First-principles data

1. Sc4Ag2CuAl in R-3m: PET-OMat-S (machine-learned potential) lowest Γ-point phonon frequency excluding acoustic modes (imaginary reported as negative) 66.52 cm-1
2. lead(II) sulfide in P63mc, -2% equibiaxial strain in (0001): r²SCAN-L hole conductivity effective mass (directional harmonic mean) 0.409 mₑ [experiment: unstrained PbS (Fm-3m): hole mass 0.1 m_e (approximate)]
3. SrTlAlSe4 in P4/nbm: DFT-HSE06 calculated smallest valence-to-conduction band gap at the same k-point 1.559 eV
4. SnCdSeTe in R3m: DFT-HSE06 electronic density of states near the Fermi level (within about 0.2 eV) 0.053 states/eV per atom